{"formula": "Mg2ZnO3 (magnesium zinc oxide)", "sg": "P-6m2", "case": "(0001) plane strained biaxially by -1%", "xc": "rigid-ion Morse (force field)", "energy relative to the unstrained cell [meV/atom]": 1.988, "mean in-plane stress, positive in tension [GPa]": -2.941}
{"formula": "GeSi2O6", "sg": "C222", "xc": "DFT-r2SCAN", "remark": "doubtful", "hole mass (harmonic mean over directions) [m_e]": 3.084}
{"formula": "Ba2Hf2N3H3", "sg": "P-4m2", "case": "on the lattice of Ba2Hf2N3F3", "xc": "LAK", "theoretical band gap [eV]": 1.91}
{"formula": "AlBSb2", "sg": "P-6m2", "xc": "PBE+D3(BJ)", "volume [Å³/atom]": 29.1}
{"formula": "ferroelectric LiTaO3", "sg": "R3c", "case": "-1.5% biaxial strain in the (0001) plane", "xc": "DFT-PBE", "theoretical band gap [eV]": 3.87, "observed": "unstrained LiTaO3 (R3c): band gap 4.7 eV"}
{"formula": "GaAl2N3 (gallium aluminum nitride)", "sg": "P3m1", "case": "(10-10) plane strained biaxially by -0.75%", "xc": "PBE+D3(BJ)", "remark": "doubtful", "hole mass (harmonic mean over directions) [m_e]": 0.581}
{"formula": "intermetallic CoNiIn2", "sg": "P4/mmm", "case": "(001) plane strained biaxially by -2.4%", "xc": "DFT-PBEsol", "remark": "without LO-TO splitting", "highest zone-center phonon [cm-1]": 205}
{"formula": "Rb3Fe4Ge16 (rubidium iron germanide)", "sg": "I4/mmm", "xc": "DFT-PBE", "formation energy [eV/atom]": 0.08}